DFT results

Calculations on AuCuK2O4 (Amm2) with PBEsol (remark: doubtful) yield a mean electronic relative permittivity of 3.702 and a long-wavelength refractive index (mean over directions) of 1.924.
With PBEsol, we obtain for Cu4PdSr (P-6m2) an energy of formation of -0.18 eV/atom.
Calculations on Sc2ZrIn (P4/mmm) (+1% biaxial strain in the (001) plane) with r2SCAN yield a volume of 23.3 Å³/atom.
Calculations on As2SO6 (C2/c) with HSE06 yield a calculated band gap of 5.18 eV.